Ni3In2S2 [R-3m], +3% uniaxial strain along [0001] by DFT-PBEsol → density of electronic states g(E) within roughly 0.2 eV on either side of the Fermi level 0.533 states/eV per atom
Pt by LAK → density of electronic states g(E) within roughly 0.2 eV on either side of the Fermi level 1.851 states/eV per atom, avg. Fermi velocity v$_F$ 3.998 10⁵ m/s
ZrSiTe [P4/nmm, #129] by rev-vdW-DF2 → density of electronic states g(E) within roughly 0.2 eV on either side of the Fermi level 0.210 states/eV per atom
intermetallic YNb [Pm$\bar{3}$m, #221] by DFT-PBEsol → density of electronic states g(E) within roughly 0.2 eV on either side of the Fermi level 1.813 states/eV per atom, avg. Fermi velocity v$_F$ 3.850 10⁵ m/s, energy relative to the Cm phase 281.5 meV per atom
intermetallic TaOsHgZn [P4mm, #99], pressure: 8 GPa by DFT-PBEsol → density of electronic states g(E) within roughly 0.2 eV on either side of the Fermi level 0.501 states/eV per atom, avg. Fermi velocity v$_F$ 4.497 10⁵ m/s
Au by PW91 → density of electronic states g(E) within roughly 0.2 eV on either side of the Fermi level 0.284 states/eV per atom, avg. Fermi velocity v$_F$ 13.74 10⁵ m/s
intermetallic GaZn [P$\bar{6}$m2, #187] by DFT-PBEsol (remark: doubtful) → density of electronic states g(E) within roughly 0.2 eV on either side of the Fermi level 0.410 states/eV per atom, avg. Fermi velocity v$_F$ 12.13 10⁵ m/s
silver iodide (Ag$_2$I$_3$) [R$\bar{3}$c, #167], pressure: 4.5 GPa by rSCAN → density of electronic states g(E) within roughly 0.2 eV on either side of the Fermi level 0.901 states/eV per atom